## tetragonal InGaP2 (112) [zincblende (110)]/rhombohedral MoS2 (0001)
r²SCAN+rVV10 results
work per unit area to separate the interface into two free surfaces: 0.272 J/m^2
shortest distance across the interface: 3.26 Å
interfacial dipole: -0.0537 eV

## orthorhombic TiSi (001)/hexagonal CdS (11-20)
r²SCAN+rVV10 results
remark: this method failed a lab check: work of separation
work per unit area to separate the interface into two free surfaces: 1.14 J/m^2

## monoclinic MoO2 (100)/fcc Al (111)
r²SCAN+rVV10 results
work per unit area to separate the interface into two free surfaces: 2.05 J/m^2
shortest distance across the interface: 1.79 Å
junction contact potential: 0.197 eV

## Fm-3m Ag(111) on Imm2 Cu2GeTe3(010), fit 3
r²SCAN+rVV10 results
work per unit area to separate the interface into two free surfaces: 0.950 J/m^2
shortest distance across the interface: 2.62 Å
junction contact potential: -0.0822 eV

## Cmcm NiB(010) on Ia-3 Dy2O3(110)
r²SCAN+rVV10 results
remark: this method failed a lab check: work of separation
work per unit area to separate the interface into two free surfaces: 1.17 J/m^2

## CsCl-type NdZn (110)/cubic La2O3 (110)
r²SCAN+rVV10 results
remark: this method failed a lab check: work of separation
work per unit area to separate the interface into two free surfaces: 1.37 J/m^2

## cubic SnTe (110)/hexagonal WSe2 (0001), lattice match 2
r²SCAN+rVV10 results
work per unit area to separate the interface into two free surfaces: 0.310 J/m^2
shortest distance across the interface: 3.62 Å
interfacial dipole: 0.00211 eV

## TiN (001)/baddeleyite-structured ZrO2 (111) interface
r²SCAN+rVV10 results
remark: this method failed a lab check: a work of adhesion's change between two substrates
reversible work per unit area to separate the interface into two free surfaces: 0.850 J/m^2
min(W_sep, 2γ_metal): 0.852 J/m^2
contact angle: 121 °

## cubic SrO (100)/rhombohedral KLaO2 (10-14), lattice match 2
r²SCAN+rVV10 results
work per unit area to separate the interface into two free surfaces: 0.382 J/m^2
shortest distance across the interface: 2.69 Å
interfacial dipole: 0.0993 eV

## Imma NiFe2O4(100) [spinel (110)] on F-43m GaAs(110)
r²SCAN+rVV10 results
work per unit area to separate the interface into two free surfaces: 1.42 J/m^2
shortest distance across the interface: 1.93 Å
interfacial dipole: 0.231 eV

## TiO2 (100) (P42/mnm)/hexagonal MoSe2 (0001), lattice match 2
r²SCAN+rVV10 results
work per unit area to separate the interface into two free surfaces: 0.299 J/m^2
shortest distance across the interface: 3.13 Å
interfacial dipole: 0.351 eV

## ilmenite-type CaSnO3 (01-12)/hexagonal ZnO (10-10)
r²SCAN+rVV10 results
work per unit area to separate the interface into two free surfaces: 1.23 J/m^2
shortest distance across the interface: 1.98 Å
interfacial dipole: -0.952 eV

## cubic YSb (100)/tetragonal InGaP2 (100) [zincblende (110)]
r²SCAN+rVV10 results
remark: this method failed a lab check: work of separation
work per unit area to separate the interface into two free surfaces: 0.645 J/m^2

## cubic Cu3VS4 (110)/cubic InP (110)
r²SCAN+rVV10 results
work per unit area to separate the interface into two free surfaces: 0.849 J/m^2
shortest distance across the interface: 2.18 Å
interfacial dipole: 1.04 eV

## trigonal BeF2 (10-11)/cubic AlAs (110)
r²SCAN+rVV10 results
work per unit area to separate the interface into two free surfaces: 0.644 J/m^2
shortest distance across the interface: 1.81 Å
interfacial dipole: 0.740 eV

## trigonal La2O3 (01-11)/monoclinic TaON (100)
r²SCAN+rVV10 results
work per unit area to separate the interface into two free surfaces: 1.85 J/m^2
shortest distance across the interface: 1.86 Å
interfacial dipole: -2.09 eV

## C2/c ZnSiO3(100) on P-3m1 MgO2H2(0001)
r²SCAN+rVV10 results
work per unit area to separate the interface into two free surfaces: 0.989 J/m^2
shortest distance across the interface: 1.83 Å
interfacial dipole: 3.57 eV

## rhombohedral NaHoS2 (10-14)/rhombohedral CaCN2 (01-12)
r²SCAN+rVV10 results
work per unit area to separate the interface into two free surfaces: 0.635 J/m^2
shortest distance across the interface: 2.41 Å
interfacial dipole: 0.948 eV

## monoclinic Y2SiO5 (10-1)/trigonal Te (10-10)
r²SCAN+rVV10 results
work per unit area to separate the interface into two free surfaces: 0.279 J/m^2
shortest distance across the interface: 2.71 Å
interfacial dipole: 0.663 eV

## hexagonal WSe2 (0001)/zinc-blende AlSb (111)A, lattice match 2
r²SCAN+rVV10 results
work per unit area to separate the interface into two free surfaces: 0.314 J/m^2
shortest distance across the interface: 3.46 Å
interfacial dipole: -0.140 eV

## P-3m1 Rb2PtC2(10-10) on R-3 CaSnO3(10-14)
r²SCAN+rVV10 results
work per unit area to separate the interface into two free surfaces: 0.323 J/m^2
shortest distance across the interface: 2.62 Å
interfacial dipole: -0.980 eV

## tetragonal HfSiS (001)/orthorhombic TlF3 (010)
r²SCAN+rVV10 results
remark: this method failed a lab check: work of separation
work per unit area to separate the interface into two free surfaces: 1.57 J/m^2

## tetragonal PrOI (001)/cubic Ge (100), lattice match 3
r²SCAN+rVV10 results
work per unit area to separate the interface into two free surfaces: 0.237 J/m^2
shortest distance across the interface: 3.47 Å
interfacial dipole: -0.377 eV

## Fm-3m NbN(100) on Pm-3m SrMg(100)
r²SCAN+rVV10 results
work per unit area to separate the interface into two free surfaces: 1.65 J/m^2
shortest distance across the interface: 2.08 Å
junction contact potential: -0.207 eV